DFT results

CsHo2Te3 in R3m by r2SCAN → ratio of the second-smallest to the smallest plasma frequency 11.2